Simulation summary

Rh4Sb4SeS3 (R3) by GLLB-SC → harmonic average of the effective mass of holes over crystal directions 0.361 m₀
MgIn2HfO6 (R-3), -1.5% strain applied along the [1-100] axis by DFT (PBEsol) (remark: doubtful) → harmonic average of the effective mass of holes over crystal directions 1.611 m₀